r2SCAN+rVV10 run on strontium perchlorate (Fddd), species: Cl2 finished: average Cl2 desorption energy for complete release = 2.30 eV per molecule, relative mass loss Δm/m0 on full Cl2 removal = 24.7 %